When the reaction N(surface) + 1/2 O2(g) → O(surface) + 1/2 N2(g) on initially bare TiN(100) after substitution of 11.2 N/nm² by O (0.71 nm² supercell) is calculated with RPBE//r²SCAN+rVV10 (remark: not checked against measurements; the slab may be too thin), the coverage-averaged reaction energy, 0 → this coverage is -1.68 eV.
When the reaction 1/2 H2(g) → H(surface) on clean InP(110) surface after uptake of 8.2 H atoms/nm² (1.47 nm² supercell) is calculated with r²SCAN+rVV10 (remark: this method missed its lab check on metals), the coverage-averaged reaction energy, 0 → this coverage is -0.24 eV and the interval-averaged reaction energy (coverage from 5.4/nm² to the current coverage) is -0.29 eV.
When the reaction HCl(g) → HCl(surface, split or whole) on SnO2(110) (rutile, initially clean) + 1.6 HCl(ads) per nm² (1.29 nm² supercell) is calculated with RPBE//r²SCAN+rVV10 (remark: not checked against measurements; sensitive to the slab's thickness), the coverage-averaged reaction energy, 0 → this coverage is -1.56 eV and the interval-averaged reaction energy (coverage from 0.8/nm² to the current coverage) is -1.59 eV.
We ran rev-vdW-DF2//r²SCAN+rVV10 on the reaction OH(surface) + 1/2 Cl2(g) → Cl(surface) + 1/2 O2(g) + 1/2 H2(g) on hydroxylated monoclinic HfO2(001), with 7.6 bridging OH per nm², after replacing 0.9 OH per nm² by Cl (1.05 nm² cell) (remark: not checked against measurements) and found that its coverage-averaged reaction energy, 0 → this coverage is 1.65 eV.
We ran rev-vdW-DF2//r²SCAN+rVV10 on the reaction HBr(g) → HBr(surface, split or whole) on initially bare bixbyite In2O3(111), after adsorbing 3.4 HBr per nm² (1.78 nm² cell) (remark: not checked against measurements) and found that its coverage-averaged reaction energy, 0 → this coverage is -1.98 eV and its interval-averaged reaction energy (coverage from 1.7/nm² to the current coverage) is -1.44 eV.
We ran RPBE//r²SCAN+rVV10 on the reaction H(surface) + HI(g) → I(surface) + H2(g) on mixed H/I-terminated Si(111), made from the one-H-per-top-Si-atom surface by replacing 7.8 H per nm² with I (1.15 nm² supercell) (remark: r2SCAN+rVV10 missed its lab check on metals) and found that its coverage-averaged reaction energy, 0 → this coverage is -0.19 eV and its interval-averaged reaction energy (coverage from 5.2/nm² to the current coverage) is 0.29 eV.
When the reaction HCl(g) → HCl(surface, split or whole) on TiO2(110) (rutile, initially clean) + 2.6 HCl(ads) per nm² (1.15 nm² supercell) is calculated with rev-vdW-DF2//r²SCAN+rVV10 (remark: not checked against measurements; sensitive to the slab's thickness), the coverage-averaged reaction energy, 0 → this coverage is -1.19 eV and the interval-averaged reaction energy (coverage from 1.7/nm² to the current coverage) is -1.00 eV.
When the reaction N(surface) + 3/2 Cl2(g) → 3 Cl(surface) + 1/2 N2(g) on (10-10) face of beta-Si3N4, initially unpassivated, after 3.0 N per square nanometer are each substituted with 3 Cl (1.32 nm² supercell) is calculated with RPBE//r²SCAN+rVV10 (remark: not checked against measurements; a rebuilt layer, which a real surface needn't reach; this coverage is unstable against its neighbours, or a lower structure was missed), the coverage-averaged reaction energy, 0 → this coverage is -5.79 eV.
We ran rev-vdW-DF2//r²SCAN+rVV10 on the reaction HCl(g) → HCl(surface, split or whole) on initially clean α-Al2O3(0001) surface after adsorption of 0.7 HCl molecules per nm² (1.37 nm² supercell) (remark: not checked against measurements) and found that its coverage-averaged reaction energy, 0 → this coverage is -2.07 eV.
When the reaction O(surface) + F2(g) → 2 F(surface) + 1/2 O2(g) on F-substituted α-quartz SiO2(0001) (2.8 O nm⁻² removed from the clean siloxane surface, 2 F added per O removed) (1.44 nm² supercell) is calculated with rev-vdW-DF2//r²SCAN+rVV10 (remark: not checked against measurements; a rebuilt layer, which a real surface needn't reach), the coverage-averaged reaction energy, 0 → this coverage is -4.27 eV.
We ran RPA@PBEsol//r²SCAN+rVV10 on the reaction O(surface) + 2 HF(g) → 2 F(surface) + H2O(g) on reconstructed, initially clean β-Ga2O3(010) slab with 2 F substituted for each of 0.7 O atoms per nm² (1.37 nm² supercell) (remark: not checked against measurements; a rebuilt layer, which a real surface needn't reach) and found that its coverage-averaged reaction energy, 0 → this coverage is -2.25 eV.
When the reaction H2O(g) → O(surface) + H2(g) on O-covered Al(100) at a coverage of 0.8 O atoms/nm², starting from the clean surface (1.27 nm² supercell) is calculated with rev-vdW-DF2//r²SCAN+rVV10 (remark: r2SCAN+rVV10 missed its lab check; a rebuilt layer, which a real surface needn't reach), the coverage-averaged reaction energy, 0 → this coverage is -1.77 eV.